r²SCAN gives ScIrH3 (P4/mbm, #127) (remark: the crystal is unstable) a mean reaction energy for full H2 release of -0.08 eV per molecule.

r²SCAN predicts that ZrTi2Ni3As (Cmcm) has a total magnetic moment per atom of 0.00 μB/atom.

r²SCAN gives YThCo2Sn2 (P4/nmm) a shear modulus of 41 GPa and a Young's modulus of 105 GPa.

r2SCAN+rVV10 gives BiGaZrO5 (C2, #5) (no spin) a volumetric mass density of 7.29 g cm⁻³ and a cohesion energy of 5.74 eV per atom.

r2SCAN+rVV10 gives RbHg2Cd2As3 (Pmmm, #47) a bulk modulus K of 33 GPa.

r²SCAN gives Nb5Mn4Pd (C2, #5) a shear modulus of 86 GPa and a Young's modulus of 216 GPa.

r²SCAN predicts that Ni2Pd16B3 (C2/m, #12) has a volumetric mass density of 10.71 g cm⁻³, an energy above the convex hull of competing phases of 44 meV/atom, a cohesion energy of 4.60 eV per atom and a density of states at the Fermi level of 0.42 per eV per atom.

r²SCAN gives Sr2Ga2Te5 (Cc, #9) a volumetric mass density of 5.01 g cm⁻³, an energy above the convex hull of competing phases of 37 meV/atom and a cohesion energy of 3.40 eV per atom.

r²SCAN gives NiPd6In (Fm-3m, #225) a shear modulus of 47 GPa and a Young's modulus of 129 GPa.

r²SCAN gives Ti24W32C39 (R3m, #160) a shear modulus of 140.9 GPa and a Young's modulus of 366 GPa.

r²SCAN predicts that GaGeAs2 (Cm, #8) has a volumetric mass density of 4.74 g cm⁻³, an energy above the convex hull of competing phases of 127 meV/atom and a cohesion energy of 3.24 eV per atom.

r2SCAN+rVV10 predicts that magnesium cyanamide (Pnnm, #58) has a shear modulus of 61 GPa and a Young's modulus of 152 GPa.

r²SCAN gives Th11Os14Ta4B2O20 (I4/mmm, #139) a total magnetic moment per atom of 0.00 μB/atom.

r2SCAN+rVV10 gives GaSnNO4 (Pc, #7) a theoretical Eg (direct) of 2.13 eV.

r²SCAN gives tetragonal chromium monoboride a shear modulus of 243 GPa and a Young's modulus of 562 GPa.

r2SCAN+U gives Li8Mn3Ti4O15 (Cm, #8) a theoretical band gap of 1.89 eV.

r²SCAN predicts that Ba2RuO3N (Immm, #71) has a total magnetic moment per atom of 0.00 μB/atom.

r2SCAN+rVV10 predicts that Li2Ba4TiTcO6F6 (I4/mmm, #139) has a shear modulus of 72 GPa and a Young's modulus of 179 GPa.

HSE06 gives NaCoO2 (Pna21) a formation energy per atom of -1.45 eV per atom.

r2SCAN+rVV10 gives Tl3In2O5(OH)5 (Pmn21, #31) a shear modulus of 48 GPa and a Young's modulus of 127 GPa.

r²SCAN predicts that Sc2S3 (Fddd) has a formation energy per atom of -2.20 eV per atom. When it is measured, the formation enthalpy is -1171.5 kJ/mol (298 K).

r²SCAN predicts that Li2RuTaO6 (Pc, #7) has a shear modulus of 97 GPa and a Young's modulus of 238 GPa.

r²SCAN gives Ca2Fe2TaN5 (P-421m) a formation energy per atom of -0.79 eV per atom.

r²SCAN predicts that TaW4C5 (01-15) (R3m, #160) has a surface energy σ of 3.17 J/m2.

r²SCAN predicts that Sr2VO4F (I41/amd, #141) has a formation energy per atom of -3.17 eV per atom.

r²SCAN gives Sn2Ge (Cmcm) a volumetric mass density of 5.56 g cm⁻³, an energy above the convex hull of competing phases of 30 meV/atom, a cohesion energy of 3.44 eV per atom and a density of states at the Fermi level of 0.01 per eV per atom.

r2SCAN+rVV10 gives RuSnSi2As5 (P4mm, #99) a volume per atom of 20.5 Å³ per atom.

r²SCAN gives TiGe3N5 (R3m, #160) (remark: the magnetic order is undecided) a total magnetic moment per atom of 0.09 μB/atom.

r²SCAN predicts that Ti3BO (Pnma, #62) has a bulk modulus K of 205 GPa.

r²SCAN gives ordered Sc0.2Ga0.8N (Pmn21, #31) a formation energy per atom of -0.90 eV per atom.

r2SCANh predicts that LaTaTcO6 (F-43m, #216) has a total magnetic moment per atom of 0.00 μB/atom.

r²SCAN gives Zn3MoO6 (C2, #5) a volumetric mass density of 5.59 g cm⁻³, an energy above the convex hull of competing phases of 83 meV/atom and a cohesion energy of 4.47 eV per atom.